First-principles data

[LDA] tetragonal zircon bismuth orthovanadate: heat of formation = -2.29 eV per atom
[vdW-DF2] PdNiSi2 (space group Pmm2): heat of formation = -0.09 eV per atom
[WC] rhombohedral GaScO3 (space group R-3c, #167): heat of formation = -2.60 eV per atom
[MS-PBEl] hexagonal IrGe2 (space group P6/mmm, #191): heat of formation = 0.51 eV per atom
[PBEsol] ZnCdAlGa3O8 (space group P-1): heat of formation = -1.88 eV per atom
[SevenNet-l3i5 (machine-learned potential)] monoclinic K2Rb2CsH5 (space group C2/m, #12): heat of formation = -0.18 eV per atom
[PBEsol] rhombohedral Cu2CoCa (space group R3m, #160): heat of formation = 0.13 eV per atom
[PBEsol+D3(BJ)] orthorhombic GaIn4Sb5 (space group Imm2, #44) (remark: doubtful: it includes the strain energy of another functional's geometry): heat of formation = 0.02 eV per atom
[HSE06] rhombohedral InZr2C (space group R3m, #160): heat of formation = -0.84 eV per atom
[r2SCAN] AuGa5 (space group P-62m): heat of formation = 0.11 eV per atom
[MS0] Mg3Hg3S4Te2 (space group P3m1): heat of formation = -0.65 eV per atom
[r2SCAN] orthorhombic Li2KSb (space group Amm2, #38): heat of formation = -0.65 eV per atom
[MS2] tetragonal Ir2Nb (space group I4/mmm, #139) (remark: doubtful: it includes the strain energy of another functional's geometry): heat of formation = -0.14 eV per atom
[SevenNet-0 (machine-learned potential)] monoclinic Ni2Pt2V (space group C2/m, #12) (remark: doubtful: it relaxed to a cell whose proportions differ from the given one's by over 8%): heat of formation = -0.37 eV per atom
[PBEsol] tetragonal PdPtFeTa (space group I-4m2, #119): heat of formation = -0.37 eV per atom
[PBEsol+D3(BJ)] Ga3Al2As4Sb (space group R3m) (remark: doubtful: it includes the strain energy of another functional's geometry): heat of formation = -0.24 eV per atom